DFT results

Crystal & Symmetry & Functional & Remark & Formation energy referenced to the I-4 phases of Cu2ZnGeS4 and Au2ZnGeS4 [meV per atom] \\
\hline
AuCuGeS4Zn & #82 & OFR2 & doubtful: the cell and its end members may not have kept one structure & 11.32 \\